Computed values

We ran r²SCAN on CHfNbS (P3m1, No. 156) and found that its mass density is 9.169 g cm⁻³, its average nearest-neighbour interatomic distance is 2.342 Å, its lattice parameter a is 3.355 Å and its cell parameter along the c axis is 23.44 Å.